Simulation summary

alpha-quartz SiO2 in P3_221, No. 154, gallium substitutional on silicon, lowest-energy structure taken separately for each charge
functional: HSE06
remark: the supercell may bias an open shell's anisotropy; not checked against measurements
ΔE^f (q = 0, hydrostatic, ΔV/V0 = -1.5%): 30 meV
ΔE^f (q = 0, hydrostatic, ΔV/V0 = +1.5%): -28 meV
change in defect formation energy at -2% biaxial strain in the (001) plane for charge state 0: 89 meV
change in defect formation energy at +2% biaxial strain in the (001) plane for charge state 0: -88 meV
formation enthalpy change of the defect in charge state 0 with uniaxial loading along [100] to -1% strain, preferred orientation: 4 meV
formation enthalpy change of the defect in charge state 0 with uniaxial loading along [100] to +1% strain, preferred orientation: -32 meV

amorphous InGaZnO4, O atom (bonded to 1 In, 2 Ga and 1 Zn; 3.66 Å from the defect) at interstitial H (charge -1; as H on metal; nearest metals Zn at 1.6 Å, Ga at 1.7 Å, Zn at 3.0 Å, Zn at 3.2 Å and Ga at 3.3 Å)
functional: r2SCAN
remark: not checked against measurements; a learned potential made the glass; usually not the lowest form at this charge; without the cell's charged background, about 0.2 eV higher per unit of positive charge; with the core hole its sign may differ
O 1s binding energy shift without final-state effects, relative to the O average in the defect-free film: -0.08 eV
initial-state contribution to the O 1s binding energy shift, referenced to the same atom with no defect present: -0.31 eV